| crystal | symmetry | system | method | remark | E_form [eV/atom] |
|---|---|---|---|---|---|
| hexagonal LuPt₂Ni₂In₄ | P6₃/mmc, #194 | - | PBE | - | -0.5 |
| monoclinic GaAl₃N₄ | Cm, #8 | ordered Cm structure with 46% unlike-atom pairs | r2SCAN | - | -1.4 |
| rhombohedral IrCo₃Si₄ | R3, #146 | - | rVV10 | - | -0.5 |
| trigonal PbSi₅Ge₆ | P3m1, #156 | - | PET-MAD-S 1.6 (machine-learned potential) | - | 0.1 |
| hexagonal TiMoGe | P-62m, #189 | - | AM05 | doubtful: it includes the strain energy of another functional's geometry | -0.4 |
| trigonal In₃AsSb₂ | P3m1, #156 | - | PBEsol | - | -0.1 |
| monoclinic Ta₄MoC₅ | C2/m, #12 | - | PET-OMAD-S (machine-learned potential) | - | -0.5 |
| hexagonal ZnSnSeTe | P-6m2, #187 | - | r2SCAN+rVV10 | - | -0.2 |